Computed values

crystal, space group, case, functional, result
spinel Rh₂CuS₄, "Fd3̄m, No. 227", -, anisotropic Eliashberg theory in r2SCAN, "anisotropic Migdal–Eliashberg critical temperature T_c (r²SCAN, SOC-corrected where applicable) 3.2 K"
L12 TaRh3, Pm-3m, (221) surface, r2SCAN meta-GGA, work function φ 4.53 eV
hexagonal Y₄GeN₃, "P6₃/mmc, No. 194", -, r2SCAN meta-GGA, "degree of current spin polarization (negative when minority-spin dominated) 0.00 %; ω_p,min over all directions 1.30 eV; ħω_p (largest principal component) 3.79 eV; ρλ product 34.6 10⁻¹⁶ Ω m²; ρ × λ (best axis) 24.9 10⁻¹⁶ Ω m²; product of bulk resistivity and mean free path along the least favourable axis 163.0 10⁻¹⁶ Ω m²"
ZnAlPSe, Pmn21, -, HSE06 hybrid DFT, calculated electronic band gap 2.84 eV